Computed values

compound; symmetry; case; method; remark; result
quartz (silica); P3221, No. 154; defect pair of an oxygen monovacancy and substitutional boron on the silicon site, charge 0, C1 symmetry, local vibrational mode: the 3rd highest of 4, in a phonon gap; RPBE at r²SCAN's lattice; its lab check passed, but had no case like this; harmonic wavenumber 894 cm-1
clean Si(111)-2×2 with adatoms; -; "band of the Si-Si stretch of SiH3 bonded to Si (mixed with the motion of the slab's own bonds; 2 modes per cell) at the reacting site after the step Si2H6(g) → SiH3* + SiH3* (at an adatom and the nearest rest atom (bare Si and bare Si)), 1.5 nm² cell"; r²SCAN+rVV10; "the product may have lower forms; less sure, as it couples to atoms that were held"; "harmonic wavenumber (intensity-weighted mean) 477 cm-1; harmonic wavenumber with D in place of H 466 cm-1"
monoclinic HfO2; P21/c; N on O's site next to Ti on Hf's site, charge +3, at a 3-fold site of O, C1 symmetry, local vibrational mode: the only one; RPBE at r²SCAN's lattice; "its lab check passed, but had no case like this; the structure may be metastable in r2SCAN"; harmonic wavenumber 900 cm-1
β-Si3N4(0001) with 6.0 NH2 and 6.0 NH per nm²; -; "band of the bend of NH bonded to two Si (one mode per cell) at the reacting site before the step N-MoF5* + N2H4 → N-MoF4(NHNH2)* + HF (earlier: MoF6 binds at N-H and loses F as HF; one surface proton had also moved), 1.5 nm² cell"; PBEsol; such values missed their lab check in r2SCAN+rVV10; harmonic wavenumber 1202 cm-1